Computed values

CuNi4Pt4 (space group I4/mmm) was studied in AM05 (remark: doubtful: it includes the strain energy of another functional's geometry), where its ΔH_mix relative to Ni8Cu (I4/mmm) and Pt8Cu (I4/mmm) equals -11.58 meV/atom.